DFT results

When ordered SnHg0.5Zn0.5S2 (No. 160) is calculated with HSE06 hybrid DFT, the cell volume per atom is 28.3 Å³ per atom.
When Nb5Ag (No. 65) is calculated with SevenNet-l3i5 (machine-learned potential), the cell volume per atom is 18.2 Å³ per atom.